Calculations on a sheet of AlVTe4 (+1.6% biaxial strain in its plane) with GGA-PBEsol yield a work function of 5.05 eV.